Relaxed structures from a DFT study of these cases:
- the Ru-O pair (Ru on Ir's site and O off-centre on a vacant Ir site) in Ir (Fm-3m); 108-site supercell
- Ru on Ir's site in Ir (Fm-3m); 108-site supercell
- O off-centre on a vacant Ir site in Ir (Fm-3m); 108-site supercell

They can include metastable forms, forms that only their symmetry keeps from distorting, and reference structures, such as a clean host or a free molecule. Many lattices were held, and may come from another functional. Learned potentials proposed many of the starting structures, and made any amorphous part.

A supercell with Ru in place of Ir (107 Ir and 1 Ru atoms), relaxed in r2SCAN:
108
Lattice="0 -11.5579 0 -11.5579 0 0 0 0 -11.5579" pbc="T T T"
Ir 0 -11.55 -11.55
Ir -9.64 -9.632 -11.55
Ir -1.918 -9.632 -11.55
Ir 0 -7.714 -11.55
Ir -9.64 -11.55 -9.632
Ir -1.918 -11.55 -9.632
Ir -7.708 -9.632 -9.632
Ir -3.85 -9.632 -9.632
Ru 0 -9.632 -9.632
Ir -9.64 -7.714 -9.632
Ir -5.779 -7.706 -9.632
Ir -1.918 -7.714 -9.632
Ir -7.702 -5.776 -9.632
Ir -3.856 -5.776 -9.632
Ir 0 -5.782 -9.632
Ir -9.632 -3.853 -9.632
Ir -5.779 -3.853 -9.632
Ir -1.926 -3.853 -9.632
Ir -7.702 -1.93 -9.632
Ir -3.856 -1.93 -9.632
Ir 0 -1.924 -9.632
Ir -5.779 0.001 -9.632
Ir 0 -11.55 -7.714
Ir -9.64 -9.632 -7.714
Ir -5.779 -9.632 -7.706
Ir -1.918 -9.632 -7.714
Ir -7.707 -7.706 -7.706
Ir -3.851 -7.706 -7.706
Ir 0 -7.714 -7.714
Ir -9.632 -5.781 -7.706
Ir -5.779 -5.78 -7.705
Ir -1.926 -5.781 -7.706
Ir -7.706 -3.853 -7.705
Ir -3.852 -3.853 -7.705
Ir 0 -3.853 -7.706
Ir -9.632 -1.924 -7.706
Ir -5.779 -1.926 -7.705
Ir -1.926 -1.924 -7.706
Ir -7.707 0.001 -7.706
Ir -3.851 0.001 -7.706
Ir -7.702 -9.632 -5.776
Ir -3.856 -9.632 -5.776
Ir 0 -9.632 -5.782
Ir -9.632 -7.706 -5.781
Ir -5.779 -7.705 -5.78
Ir -1.926 -7.706 -5.781
Ir -7.706 -5.78 -5.78
Ir -3.852 -5.78 -5.78
Ir 0 -5.776 -5.776
Ir -9.631 -3.853 -5.78
Ir -5.779 -3.853 -5.779
Ir -1.927 -3.853 -5.78
Ir -7.706 -1.926 -5.78
Ir -3.852 -1.926 -5.78
Ir 0 -1.93 -5.776
Ir -9.632 0.001 -5.781
Ir -5.779 0 -5.78
Ir -1.926 0.001 -5.781
Ir -9.632 -9.632 -3.853
Ir -5.779 -9.632 -3.853
Ir -1.926 -9.632 -3.853
Ir -7.706 -7.705 -3.853
Ir -3.852 -7.705 -3.853
Ir 0 -7.706 -3.853
Ir -9.631 -5.78 -3.853
Ir -5.779 -5.779 -3.853
Ir -1.927 -5.78 -3.853
Ir -7.705 -3.853 -3.853
Ir -3.853 -3.853 -3.853
Ir 0 -3.853 -3.853
Ir -9.631 -1.926 -3.853
Ir -5.779 -1.927 -3.853
Ir -1.927 -1.926 -3.853
Ir -7.706 0 -3.853
Ir -3.852 0 -3.853
Ir 0 0.001 -3.853
Ir -7.702 -9.632 -1.93
Ir -3.856 -9.632 -1.93
Ir 0 -9.632 -1.924
Ir -9.632 -7.706 -1.924
Ir -5.779 -7.705 -1.926
Ir -1.926 -7.706 -1.924
Ir -7.706 -5.78 -1.926
Ir -3.852 -5.78 -1.926
Ir 0 -5.776 -1.93
Ir -9.631 -3.853 -1.926
Ir -5.779 -3.853 -1.927
Ir -1.927 -3.853 -1.926
Ir -7.706 -1.926 -1.926
Ir -3.852 -1.926 -1.926
Ir 0 -1.93 -1.93
Ir -9.632 0.001 -1.924
Ir -5.779 0 -1.926
Ir -1.926 0.001 -1.924
Ir -5.779 -9.632 0.001
Ir -7.707 -7.706 0.001
Ir -3.851 -7.706 0.001
Ir -9.632 -5.781 0.001
Ir -5.779 -5.78 0
Ir -1.926 -5.781 0.001
Ir -7.706 -3.853 0
Ir -3.852 -3.853 0
Ir 0 -3.853 0.001
Ir -9.632 -1.924 0.001
Ir -5.779 -1.926 0
Ir -1.926 -1.924 0.001
Ir -7.707 0.001 0.001
Ir -3.851 0.001 0.001

A supercell with Ru in place of Ir and O in place of Ir (106 Ir, 1 O and 1 Ru atoms), relaxed in r2SCAN:
108
Lattice="0 -11.5579 0 -11.5579 0 0 0 0 -11.5579" pbc="T T T"
Ir -3.824 -11.554 -11.532
Ir -9.641 -9.631 -11.547
Ir 0.001 -7.715 -11.547
Ir -1.922 -1.897 -11.532
Ru -11.535 -9.609 -9.71
Ir -7.706 -9.633 -9.633
Ir -3.87 -9.634 -9.649
Ir -9.636 -7.71 -9.633
Ir -5.781 -7.703 -9.631
Ir -1.933 -7.717 -9.647
Ir -7.684 -5.758 -9.629
Ir -3.859 -5.772 -9.634
Ir -0.001 -5.78 -9.633
Ir -9.63 -3.855 -9.631
Ir -5.768 -3.841 -9.63
Ir -1.927 -3.832 -9.636
Ir -7.699 -1.933 -9.634
Ir -3.825 -1.899 -9.63
Ir -0.003 -1.944 -9.649
Ir -9.643 -0.007 -9.647
Ir -5.759 -0.001 -9.636
O -1.28 -10.912 -9.023
Ir -9.631 -9.628 -7.71
Ir -5.779 -9.629 -7.705
Ir -2.005 -9.604 -7.69
Ir -11.554 -7.704 -7.71
Ir -7.713 -7.706 -7.71
Ir -3.854 -7.7 -7.707
Ir -9.632 -5.787 -7.71
Ir -5.778 -5.782 -7.701
Ir -1.926 -5.778 -7.709
Ir -11.555 -3.853 -7.705
Ir -7.709 -3.851 -7.701
Ir -3.852 -3.851 -7.705
Ir -9.626 -1.928 -7.707
Ir -5.778 -1.926 -7.705
Ir -1.941 -1.943 -7.709
Ir -11.531 -0.079 -7.69
Ir -7.705 0 -7.709
Ir -3.869 -0.014 -7.709
Ir -9.631 -11.557 -5.781
Ir -5.781 -11.556 -5.779
Ir -11.556 -9.629 -5.777
Ir -7.709 -9.636 -5.777
Ir -3.856 -9.632 -5.774
Ir -9.631 -7.704 -5.779
Ir -5.782 -7.704 -5.779
Ir -1.925 -7.705 -5.781
Ir -7.706 -5.779 -5.781
Ir -3.852 -5.777 -5.774
Ir -0.004 -5.783 -5.777
Ir -9.63 -3.856 -5.779
Ir -5.78 -3.854 -5.783
Ir -1.925 -3.854 -5.779
Ir -7.703 -1.926 -5.774
Ir -3.856 -1.93 -5.777
Ir 0 -1.93 -5.774
Ir -1.938 -0.012 -5.788
Ir -9.633 -9.636 -3.859
Ir -5.779 -9.626 -3.856
Ir -1.926 -9.633 -3.852
Ir -7.706 -7.705 -3.853
Ir -3.852 -7.699 -3.852
Ir -0.004 -7.706 -3.859
Ir -9.632 -5.78 -3.853
Ir -5.78 -5.778 -3.853
Ir -11.552 -3.852 -3.856
Ir -7.704 -3.854 -3.853
Ir -3.855 -3.856 -3.85
Ir -9.625 -1.925 -3.852
Ir -5.782 -1.929 -3.85
Ir -1.927 -1.929 -3.851
Ir -3.855 -0.001 -3.851
Ir -0.002 0 -3.852
Ir -7.69 -11.555 -3.836
Ir -1.923 -5.763 -3.836
Ir -9.631 -11.555 -1.925
Ir -5.768 -11.556 -1.916
Ir -11.556 -9.63 -1.925
Ir -7.706 -9.627 -1.93
Ir -3.857 -9.63 -1.93
Ir -9.632 -7.706 -1.928
Ir -5.78 -7.708 -1.928
Ir -1.924 -7.705 -1.925
Ir -11.553 -5.779 -1.93
Ir -7.706 -5.779 -1.928
Ir -3.854 -5.776 -1.93
Ir -9.634 -3.854 -1.928
Ir -5.775 -3.849 -1.924
Ir -1.924 -3.842 -1.916
Ir -11.557 -1.931 -1.93
Ir -7.702 -1.928 -1.93
Ir -3.85 -1.924 -1.922
Ir -1.928 -0.002 -1.905
Ir -5.779 -9.63 -0.002
Ir -1.935 -9.635 -0.012
Ir -7.705 -7.7 -0.001
Ir -3.855 -7.702 -0.004
Ir -9.626 -5.779 -0.001
Ir -5.782 -5.775 -0.004
Ir -1.926 -5.778 -0.004
Ir -11.556 -3.852 -0.002
Ir -7.702 -3.856 -0.004
Ir -3.851 -3.847 0
Ir -9.628 -1.929 -0.004
Ir -5.774 -1.924 0
Ir -7.705 0.001 -0.004
Ir -0.003 -0.008 -0.012

A supercell with Ru in place of Ir and O in place of Ir (106 Ir, 1 O and 1 Ru atoms), relaxed in r2SCAN:
108
Lattice="0 -11.5579 0 -11.5579 0 0 0 0 -11.5579" pbc="T T T"
Ir -3.852 -11.556 -11.555
Ir -7.687 -11.541 -11.556
Ir -9.622 -9.611 -11.554
Ir -1.926 -9.626 -11.551
Ir -0.001 -7.71 -11.553
Ir -9.631 -5.781 -11.555
Ir -1.925 -5.774 -11.55
Ir -3.845 -3.853 -11.553
O -10.274 -0.623 -10.264
Ir -5.799 -11.554 -9.629
Ir -1.913 -11.539 -9.619
Ir -7.739 -9.66 -9.635
Ir -3.855 -9.628 -9.63
Ru -0.008 -9.604 -9.613
Ir -9.637 -7.734 -9.628
Ir -5.791 -7.718 -9.634
Ir -1.909 -7.722 -9.633
Ir -11.555 -5.781 -9.63
Ir -7.697 -5.779 -9.631
Ir -3.874 -5.793 -9.634
Ir -5.779 -3.853 -9.633
Ir -1.926 -3.853 -9.63
Ir -9.62 -3.846 -9.619
Ir -7.685 -1.925 -9.616
Ir -3.858 -1.929 -9.63
Ir -0.031 -1.953 -9.537
Ir -3.855 -11.557 -7.702
Ir -11.556 -11.535 -7.691
Ir -9.644 -9.66 -7.74
Ir -5.785 -9.633 -7.708
Ir -1.924 -9.628 -7.707
Ir -7.709 -7.711 -7.708
Ir -3.854 -7.702 -7.704
Ir -0.001 -7.712 -7.71
Ir -9.631 -5.784 -7.702
Ir -5.776 -5.784 -7.702
Ir -1.933 -5.783 -7.706
Ir -7.702 -3.856 -7.701
Ir -3.854 -3.86 -7.705
Ir 0 -3.859 -7.701
Ir -9.617 -1.922 -7.687
Ir -5.78 -1.927 -7.703
Ir -1.934 -1.924 -7.701
Ir -7.735 -0.002 -7.734
Ir -9.63 -11.554 -5.801
Ir -7.703 -9.632 -5.782
Ir -3.86 -9.629 -5.772
Ir -0.001 -9.631 -5.781
Ir -9.636 -7.716 -5.792
Ir -5.782 -7.708 -5.784
Ir -1.923 -7.703 -5.778
Ir -7.704 -5.782 -5.776
Ir -3.853 -5.78 -5.778
Ir -0.005 -5.772 -5.775
Ir -9.632 -3.854 -5.778
Ir -1.928 -3.854 -5.775
Ir -5.777 -3.85 -5.777
Ir -7.705 -1.927 -5.78
Ir -3.85 -1.931 -5.779
Ir -0.002 -1.931 -5.775
Ir -5.791 -0.003 -5.792
Ir -1.929 0 -5.778
Ir -11.556 -11.556 -3.854
Ir -9.632 -9.627 -3.856
Ir -5.777 -9.629 -3.856
Ir -1.933 -9.631 -3.855
Ir -7.703 -7.701 -3.856
Ir -3.853 -7.703 -3.853
Ir -9.635 -5.795 -3.869
Ir -5.777 -5.779 -3.853
Ir -1.926 -5.779 -3.852
Ir -7.705 -3.859 -3.855
Ir -3.853 -3.852 -3.852
Ir -9.63 -1.924 -3.854
Ir -7.701 0.001 -3.857
Ir -3.87 -0.003 -3.87
Ir -0.005 -7.704 -3.85
Ir -11.553 -3.851 -3.846
Ir -5.779 -1.932 -3.85
Ir -1.926 -1.922 -3.846
Ir -1.926 -11.556 -1.924
Ir -9.619 -11.544 -1.919
Ir -7.698 -9.627 -1.933
Ir -3.857 -9.631 -1.936
Ir 0.001 -9.625 -1.932
Ir -9.633 -7.703 -1.926
Ir -5.777 -7.703 -1.922
Ir -1.927 -7.7 -1.926
Ir -11.553 -5.768 -1.928
Ir -7.705 -5.781 -1.932
Ir -3.851 -5.779 -1.925
Ir -9.63 -3.851 -1.924
Ir -5.774 -3.854 -1.927
Ir -1.927 -3.854 -1.925
Ir -7.701 -1.925 -1.933
Ir -3.845 -1.921 -1.925
Ir -0.001 -1.931 -1.932
Ir -5.777 -0.002 -1.927
Ir -0.034 -11.458 -0.03
Ir -5.779 -9.631 0
Ir -7.706 -7.706 0
Ir -3.848 -7.705 -0.003
Ir -5.778 -5.777 -0.005
Ir -7.701 -3.858 0
Ir -0.001 -3.855 0.001
Ir -9.541 -1.951 -0.028
Ir -5.777 -1.927 -0.002
Ir -1.929 -1.926 0.001

A supercell with Ru in place of Ir and O in place of Ir (106 Ir, 1 O and 1 Ru atoms), relaxed in r2SCAN:
108
Lattice="0 -11.5579 0 -11.5579 0 0 0 0 -11.5579" pbc="T T T"
Ir -9.642 -9.632 -11.554
Ir 0 -7.712 -11.552
Ir -1.928 -1.918 -11.555
Ir -3.854 -11.528 -11.528
Ir -0.006 -11.547 -11.547
Ir -1.946 -9.628 -11.521
Ir -5.811 -7.674 -9.726
Ir -9.642 -11.554 -9.632
Ir -1.946 -11.521 -9.628
Ir -7.702 -9.644 -9.644
Ru -0.023 -9.634 -9.634
Ir -9.639 -7.715 -9.633
Ir -1.899 -7.718 -9.647
Ir -11.556 -5.78 -9.631
Ir -7.702 -5.775 -9.633
Ir -3.844 -5.781 -9.644
Ir -5.778 -3.851 -9.633
Ir -9.65 -3.835 -9.629
Ir -1.921 -3.849 -9.633
Ir -7.704 -1.932 -9.63
Ir -3.854 -1.909 -9.634
Ir -0.012 -1.912 -9.629
Ir -5.777 -0.018 -9.647
O -4.493 -8.994 -8.994
Ir 0 -11.552 -7.712
Ir -5.811 -9.726 -7.674
Ir -9.639 -9.633 -7.715
Ir -1.899 -9.647 -7.718
Ir -11.555 -7.711 -7.711
Ir -7.71 -7.705 -7.705
Ir -3.758 -7.676 -7.676
Ir -9.626 -5.782 -7.711
Ir -5.78 -5.777 -7.704
Ir -1.92 -5.774 -7.707
Ir -7.705 -3.86 -7.71
Ir -3.851 -3.851 -7.707
Ir 0 -3.856 -7.701
Ir -9.63 -1.925 -7.701
Ir -5.781 -1.927 -7.703
Ir -1.925 -1.924 -7.705
Ir -7.715 -0.005 -7.706
Ir -3.835 -0.017 -7.709
Ir -11.556 -9.631 -5.78
Ir -7.702 -9.633 -5.775
Ir -3.844 -9.644 -5.781
Ir -9.626 -7.711 -5.782
Ir -5.78 -7.704 -5.777
Ir -1.92 -7.707 -5.774
Ir -11.553 -5.775 -5.775
Ir -7.707 -5.779 -5.779
Ir -3.851 -5.78 -5.78
Ir -9.631 -3.853 -5.78
Ir -5.774 -3.86 -5.779
Ir -1.926 -3.851 -5.773
Ir -7.707 -1.931 -5.778
Ir -3.853 -1.927 -5.778
Ir 0.001 -1.931 -5.779
Ir -9.635 0 -5.774
Ir -5.779 -0.006 -5.772
Ir -1.922 -0.002 -5.777
Ir -5.778 -9.633 -3.851
Ir -7.705 -7.71 -3.86
Ir -3.851 -7.707 -3.851
Ir 0 -7.701 -3.856
Ir -9.631 -5.78 -3.853
Ir -5.774 -5.779 -3.86
Ir -1.926 -5.773 -3.851
Ir -11.557 -3.852 -3.852
Ir -7.704 -3.853 -3.853
Ir -9.632 -1.928 -3.852
Ir -5.784 -1.927 -3.856
Ir -7.713 -0.001 -3.851
Ir -9.65 -9.629 -3.835
Ir -1.921 -9.633 -3.849
Ir -3.856 -3.836 -3.836
Ir -1.924 -1.929 -3.849
Ir -11.555 -0.002 -3.849
Ir -3.851 -0.004 -3.849
Ir -1.928 -11.555 -1.918
Ir -7.704 -9.63 -1.932
Ir -3.854 -9.634 -1.909
Ir -0.012 -9.629 -1.912
Ir -9.63 -7.701 -1.925
Ir -5.781 -7.703 -1.927
Ir -1.925 -7.705 -1.924
Ir -7.707 -5.778 -1.931
Ir -3.853 -5.778 -1.927
Ir 0.001 -5.779 -1.931
Ir -9.632 -3.852 -1.928
Ir -5.784 -3.856 -1.927
Ir -1.924 -3.849 -1.929
Ir -7.703 -1.927 -1.927
Ir -3.855 -1.913 -1.913
Ir -0.004 -1.926 -1.926
Ir -9.637 -0.002 -1.927
Ir -5.781 -0.002 -1.925
Ir -5.777 -9.647 -0.018
Ir -7.715 -7.706 -0.005
Ir -3.835 -7.709 -0.017
Ir -9.635 -5.774 0
Ir -5.779 -5.772 -0.006
Ir -1.922 -5.777 -0.002
Ir -7.713 -3.851 -0.001
Ir -11.555 -3.849 -0.002
Ir -3.851 -3.849 -0.004
Ir -9.637 -1.927 -0.002
Ir -5.781 -1.925 -0.002
Ir -7.711 -0.003 -0.003

A supercell with Ru in place of Ir and O in place of Ir (106 Ir, 1 O and 1 Ru atoms), relaxed in r2SCAN:
108
Lattice="0 -11.5579 0 -11.5579 0 0 0 0 -11.5579" pbc="T T T"
Ir -3.863 -11.545 -11.555
Ir -5.808 -9.603 -11.554
Ir -1.921 -9.636 -11.55
Ir -1.943 -1.907 -11.555
Ir -0.001 -11.551 -11.548
O -8.351 -7.07 -10.914
Ir -9.641 -11.553 -9.63
Ir -5.777 -11.556 -9.63
Ir -1.917 -11.552 -9.627
Ir -7.693 -9.651 -9.633
Ir -3.85 -9.632 -9.63
Ru -0.003 -9.635 -9.632
Ir -9.672 -7.807 -9.597
Ir -5.761 -7.721 -9.634
Ir -1.919 -7.715 -9.634
Ir -3.855 -5.774 -9.63
Ir -0.002 -5.781 -9.631
Ir -7.609 -5.747 -9.601
Ir -9.634 -3.85 -9.631
Ir -1.919 -3.854 -9.637
Ir -5.772 -3.844 -9.632
Ir -7.7 -1.929 -9.633
Ir -3.854 -1.931 -9.627
Ir 0 -1.931 -9.637
Ir -0.002 -11.556 -7.712
Ir -9.64 -9.638 -7.705
Ir -5.775 -9.635 -7.702
Ir -1.92 -9.632 -7.708
Ir -7.695 -7.719 -7.711
Ir -3.848 -7.705 -7.705
Ir 0 -7.715 -7.714
Ir -9.633 -5.78 -7.702
Ir -5.773 -5.78 -7.698
Ir -1.918 -5.786 -7.707
Ir -7.705 -3.853 -7.705
Ir -3.847 -3.851 -7.704
Ir -0.001 -3.853 -7.706
Ir -9.628 -1.932 -7.707
Ir -5.778 -1.923 -7.698
Ir -1.925 -1.925 -7.706
Ir -7.708 -0.001 -7.704
Ir -3.848 0 -7.709
Ir -7.701 -9.636 -5.771
Ir -3.852 -9.633 -5.773
Ir -0.007 -9.632 -5.779
Ir -9.63 -7.707 -5.779
Ir -5.775 -7.706 -5.776
Ir -1.943 -7.703 -5.764
Ir -7.705 -5.781 -5.778
Ir -3.852 -5.774 -5.783
Ir 0.001 -5.781 -5.782
Ir -9.627 -3.854 -5.786
Ir -1.926 -3.853 -5.78
Ir -5.779 -3.845 -5.776
Ir -7.709 -1.908 -5.763
Ir -3.85 -1.924 -5.779
Ir 0.001 -1.93 -5.776
Ir -9.638 0 -5.783
Ir -5.776 -0.003 -5.776
Ir -1.926 0 -5.78
Ir -9.634 -9.633 -3.852
Ir -1.929 -9.634 -3.856
Ir -0.002 -7.705 -3.855
Ir -9.634 -5.778 -3.853
Ir -5.778 -5.776 -3.852
Ir -1.924 -5.774 -3.853
Ir -7.706 -3.851 -3.854
Ir -3.852 -3.855 -3.854
Ir -0.002 -3.851 -3.858
Ir -9.637 -1.929 -3.853
Ir -5.777 -1.922 -3.856
Ir -1.928 -1.924 -3.855
Ir -11.555 -0.001 -3.854
Ir -3.856 -11.554 -3.849
Ir -7.709 -11.547 -3.841
Ir -5.781 -9.629 -3.846
Ir -7.704 -7.707 -3.831
Ir -3.864 -7.701 -3.841
Ir -5.781 -11.552 -1.924
Ir -7.706 -9.603 -1.901
Ir -3.862 -9.629 -1.928
Ir -0.004 -9.636 -1.928
Ir -9.63 -7.722 -1.943
Ir -5.807 -7.7 -1.897
Ir -1.93 -7.707 -1.929
Ir -7.69 -5.782 -1.943
Ir -3.853 -5.778 -1.927
Ir -0.008 -5.776 -1.935
Ir -9.632 -3.846 -1.931
Ir -5.775 -3.848 -1.931
Ir -1.93 -3.846 -1.927
Ir -7.705 -1.922 -1.929
Ir -3.849 -1.921 -1.928
Ir -0.007 -1.928 -1.93
Ir -9.634 0 -1.926
Ir -1.929 -0.002 -1.927
Ir -9.665 -5.75 -0.095
Ir -7.704 -11.537 -0.002
Ir -9.639 -9.654 -0.008
Ir -11.552 -7.727 -0.005
Ir -3.871 -7.708 -0.002
Ir -5.761 -5.782 -0.015
Ir -1.927 -5.783 0
Ir -7.693 -3.859 -0.012
Ir -3.85 -3.851 0.001
Ir -0.001 -3.853 -0.001
Ir -9.631 -1.924 0
Ir -5.775 -1.922 -0.001

A supercell with Ru in place of Ir and O in place of Ir (106 Ir, 1 O and 1 Ru atoms), relaxed in r2SCAN:
108
Lattice="0 -11.5579 0 -11.5579 0 0 0 0 -11.5579" pbc="T T T"
Ir -11.553 -11.555 -11.555
Ir -7.701 -11.555 -11.555
Ir -9.636 -9.633 -11.554
Ir -11.55 -7.714 -11.556
Ir -5.777 -1.919 -11.556
Ir -3.847 -11.528 -11.528
Ir -5.751 -9.627 -11.528
Ir -1.888 -7.682 -9.725
Ir -9.636 -11.554 -9.633
Ir -5.751 -11.528 -9.627
Ir -7.688 -9.634 -9.634
Ru -0.005 -9.649 -9.649
Ir -9.638 -7.715 -9.634
Ir -5.799 -7.708 -9.647
Ir -7.705 -5.773 -9.63
Ir -3.87 -5.782 -9.644
Ir -0.001 -5.782 -9.634
Ir -1.928 -3.852 -9.633
Ir -9.614 -3.836 -9.629
Ir -5.784 -3.848 -9.632
Ir -11.555 -1.927 -9.631
Ir -7.69 -1.917 -9.628
Ir -3.859 -1.909 -9.634
Ir -1.92 -0.012 -9.648
O -3.213 -8.995 -8.995
Ir -11.55 -11.556 -7.714
Ir -1.888 -9.725 -7.682
Ir -9.638 -9.634 -7.715
Ir -5.799 -9.647 -7.708
Ir -11.556 -7.714 -7.714
Ir -7.709 -7.704 -7.704
Ir -3.947 -7.675 -7.675
Ir -9.64 -5.782 -7.711
Ir -5.785 -5.772 -7.705
Ir -1.925 -5.779 -7.706
Ir -7.707 -3.855 -7.699
Ir -3.853 -3.852 -7.707
Ir -0.001 -3.861 -7.711
Ir -9.635 -1.925 -7.701
Ir -5.78 -1.925 -7.702
Ir -1.923 -1.926 -7.704
Ir -7.707 0 -7.704
Ir -3.866 -0.018 -7.708
Ir -7.705 -9.63 -5.773
Ir -3.87 -9.644 -5.782
Ir -0.001 -9.634 -5.782
Ir -9.64 -7.711 -5.782
Ir -5.785 -7.705 -5.772
Ir -1.925 -7.706 -5.779
Ir -7.711 -5.778 -5.778
Ir -3.854 -5.78 -5.78
Ir 0.001 -5.776 -5.776
Ir -9.631 -3.854 -5.78
Ir -5.779 -3.85 -5.771
Ir -1.932 -3.861 -5.781
Ir -11.556 -1.936 -5.774
Ir -7.707 -1.927 -5.782
Ir -3.851 -1.928 -5.778
Ir -9.63 0 -5.774
Ir -5.783 -0.004 -5.775
Ir -1.926 -0.005 -5.775
Ir -1.928 -9.633 -3.852
Ir -7.707 -7.699 -3.855
Ir -3.853 -7.707 -3.852
Ir -0.001 -7.711 -3.861
Ir -9.631 -5.78 -3.854
Ir -5.779 -5.771 -3.85
Ir -1.932 -5.781 -3.861
Ir -7.706 -3.851 -3.851
Ir 0 -3.854 -3.854
Ir -9.629 -1.928 -3.852
Ir -1.921 -1.927 -3.856
Ir -11.551 0 -3.851
Ir -9.614 -9.629 -3.836
Ir -5.784 -9.632 -3.848
Ir -3.85 -3.836 -3.836
Ir -5.781 -1.93 -3.848
Ir -7.709 -0.003 -3.848
Ir -3.853 -0.005 -3.849
Ir -5.777 -11.556 -1.919
Ir -11.555 -9.631 -1.927
Ir -7.69 -9.628 -1.917
Ir -3.859 -9.634 -1.909
Ir -9.635 -7.701 -1.925
Ir -5.78 -7.702 -1.925
Ir -1.923 -7.704 -1.926
Ir -11.556 -5.774 -1.936
Ir -7.707 -5.782 -1.927
Ir -3.851 -5.778 -1.928
Ir -9.629 -3.852 -1.928
Ir -1.921 -3.856 -1.927
Ir -5.781 -3.848 -1.93
Ir -7.701 -1.921 -1.921
Ir -3.849 -1.913 -1.913
Ir -0.002 -1.932 -1.932
Ir -9.628 -0.002 -1.928
Ir -1.924 -0.001 -1.924
Ir -1.92 -9.648 -0.012
Ir -7.707 -7.704 0
Ir -3.866 -7.708 -0.018
Ir -9.63 -5.774 0
Ir -5.783 -5.775 -0.004
Ir -1.926 -5.775 -0.005
Ir -11.551 -3.851 0
Ir -7.709 -3.848 -0.003
Ir -3.853 -3.849 -0.005
Ir -9.628 -1.928 -0.002
Ir -1.924 -1.924 -0.001

A supercell with Ru in place of Ir and O in place of Ir (106 Ir, 1 O and 1 Ru atoms), relaxed in r2SCAN:
108
Lattice="0 -11.5579 0 -11.5579 0 0 0 0 -11.5579" pbc="T T T"
Ir -9.638 -9.633 -11.551
Ir -7.71 -7.704 -11.556
Ir 0 -7.713 -11.551
Ir -9.615 -5.764 -11.554
Ir -11.556 -3.855 -11.556
Ir -7.695 -3.841 -11.556
Ir -5.751 -1.897 -11.555
O -3.219 -10.924 -10.924
Ir -9.638 -11.551 -9.633
Ru -11.547 -9.626 -9.626
Ir -7.708 -9.63 -9.63
Ir -3.943 -9.601 -9.601
Ir -9.648 -7.715 -9.636
Ir -5.784 -7.699 -9.632
Ir -1.917 -7.71 -9.631
Ir -7.702 -5.778 -9.626
Ir -3.857 -5.774 -9.633
Ir -0.001 -5.788 -9.637
Ir -9.635 -3.853 -9.627
Ir -5.779 -3.851 -9.63
Ir -1.923 -3.853 -9.63
Ir -11.552 -1.928 -9.632
Ir -7.701 -1.931 -9.63
Ir -3.871 -1.947 -9.634
Ir -1.89 -0.082 -9.603
Ir -5.798 -0.014 -9.634
Ir -7.71 -11.556 -7.704
Ir 0 -11.551 -7.713
Ir -9.648 -9.636 -7.715
Ir -5.784 -9.632 -7.699
Ir -1.917 -9.631 -7.71
Ir -7.712 -7.705 -7.705
Ir -3.852 -7.706 -7.706
Ir 0.001 -7.712 -7.712
Ir -9.633 -5.782 -7.707
Ir -5.779 -5.777 -7.698
Ir -1.93 -5.788 -7.707
Ir -7.708 -3.854 -7.708
Ir -3.85 -3.855 -7.703
Ir 0.001 -3.858 -7.705
Ir -9.63 -1.925 -7.699
Ir -5.783 -1.929 -7.701
Ir -1.926 -1.928 -7.7
Ir -3.863 -0.011 -7.712
Ir -9.615 -11.554 -5.764
Ir -7.702 -9.626 -5.778
Ir -3.857 -9.633 -5.774
Ir -0.001 -9.637 -5.788
Ir -9.633 -7.707 -5.782
Ir -5.779 -7.698 -5.777
Ir -1.93 -7.707 -5.788
Ir -7.708 -5.779 -5.779
Ir -3.849 -5.763 -5.763
Ir -0.001 -5.776 -5.776
Ir -9.631 -3.855 -5.779
Ir -5.782 -3.856 -5.775
Ir -1.921 -3.853 -5.783
Ir -11.551 -1.93 -5.773
Ir -7.709 -1.928 -5.776
Ir -3.853 -1.929 -5.776
Ir -5.783 -0.001 -5.776
Ir -1.927 0 -5.779
Ir -11.556 -11.556 -3.855
Ir -9.635 -9.627 -3.853
Ir -5.779 -9.63 -3.851
Ir -1.923 -9.63 -3.853
Ir -7.708 -7.708 -3.854
Ir -3.85 -7.703 -3.855
Ir 0.001 -7.705 -3.858
Ir -9.631 -5.779 -3.855
Ir -5.782 -5.775 -3.856
Ir -1.921 -5.783 -3.853
Ir -0.003 -3.854 -3.854
Ir -9.627 -1.928 -3.856
Ir -1.925 -1.927 -3.852
Ir -7.695 -11.556 -3.841
Ir -7.701 -3.849 -3.849
Ir -3.85 -3.841 -3.841
Ir -5.777 -1.925 -3.847
Ir -3.854 -0.003 -3.831
Ir -5.751 -11.555 -1.897
Ir -11.552 -9.632 -1.928
Ir -7.701 -9.63 -1.931
Ir -3.871 -9.634 -1.947
Ir -9.63 -7.699 -1.925
Ir -5.783 -7.701 -1.929
Ir -1.926 -7.7 -1.928
Ir -11.551 -5.773 -1.93
Ir -7.709 -5.776 -1.928
Ir -3.853 -5.776 -1.929
Ir -9.627 -3.856 -1.928
Ir -1.925 -3.852 -1.927
Ir -5.777 -3.847 -1.925
Ir -11.553 -1.933 -1.933
Ir -7.7 -1.924 -1.924
Ir -3.849 -1.897 -1.897
Ir -9.629 0 -1.928
Ir -1.927 -0.015 -1.943
Ir -1.89 -9.603 -0.082
Ir -5.798 -9.634 -0.014
Ir -3.863 -7.712 -0.011
Ir -5.783 -5.776 -0.001
Ir -1.927 -5.779 0
Ir -3.854 -3.831 -0.003
Ir -9.629 -1.928 0
Ir -1.927 -1.943 -0.015
Ir -7.686 -0.002 -0.002
Ir -0.005 -0.005 -0.005
